Computed values

We ran DFT-HSE06 on orthorhombic NbRbS3 (Amm2, orthorhombic) and found that its mean electron effective mass is 0.33 m_e. We ran DFT-r2SCAN on rhombohedral ordered Hg0.4Zn0.6S (R3m, rhombohedral) and found that its mean electron effective mass is 0.13 m_e. We ran DFT-PBEsol on tetragonal ordered Cs0.5Rb0.5CdAs (P4mm, tetragonal) (remark: doubtful: the gap is so narrow that the bands may be inverted) and found that its mean electron effective mass is 0.06 m_e. When tetragonal Ca2O8SeW (I-4, tetragonal) is calculated with revTPSS, the mean electron effective mass is 0.96 m_e. When Fr2Au6Se3S (Cm) is calculated with DFT-PBEsol (remark: doubtful), the mean electron effective mass is 0.31 m_e. We ran TASK on tetragonal AcN4PZn2 (I-42m, tetragonal) and found that its mean electron effective mass is 0.29 m_e. We ran DFT-r2SCAN on SnSi5C6 (P31m) and found that its mean electron effective mass is 0.38 m_e. When tetragonal ordered Mg0.5Cd0.25Zn0.25S (P-42m, tetragonal) is calculated with TASK, the mean electron effective mass is 0.28 m_e.